First-principles data

compound & theory & remark & material density [g/cc] & mean coordination number & average bond distance [angstrom] & formation energy per atom [eV/atom] \\
\hline
amorphous Fe₇₅Nb₁₀Co₈B₇ alloy (at.%) & r²SCAN & a learned potential made the glass & 7.797 & 12.466 & 2.583 & 0.103 \\